Q: What does r²SCAN+rVV10 give for PuZnCsTe3 [#63]?
A: The volume is 37 Å³/atom.

Q: What does DFT-r2SCAN give for ZnNi6V [#123]?
A: The volume is 11 Å³/atom.